{"formula": "SnSc2Te4", "sg": "R-3m", "xc": "LDA", "average volume per atom [Å³ per atom]": 29}
{"formula": "Zn3InAlO6", "sg": "R3m", "case": "+2% uniaxial strain along [0001]", "xc": "r2SCAN", "remark": "without LO-TO splitting", "ω_max(Γ) [cm-1]": 671}
{"formula": "ZnSiSb2", "sg": "P3m1", "xc": "SevenNet-0 (machine-learned potential)", "remark": "without LO-TO splitting", "ω_max(Γ) [cm-1]": 306}
{"formula": "KRbInLiCl6", "sg": "F-43m", "xc": "PBEsol", "formation enthalpy [eV per atom]": -1.7}
{"formula": "RuCoBr6", "sg": "P-31m", "xc": "r2SCAN+rVV10", "calculated energy gap [eV]": 0.0}
{"formula": "ordered CoS0.5Se0.5", "sg": "C222", "case": "on the lattice of Fe2SSe", "xc": "LDA", "net spin moment [μB/atom]": 0.0}
{"formula": "Ga3Al2As4Bi", "sg": "R3m", "xc": "PET-OMat-S (machine-learned potential)", "average volume per atom [Å³ per atom]": 25}
{"formula": "Zn2AlSi", "sg": "Fm-3m", "case": "at 12 GPa", "xc": "PBE", "average volume per atom [Å³ per atom]": 14}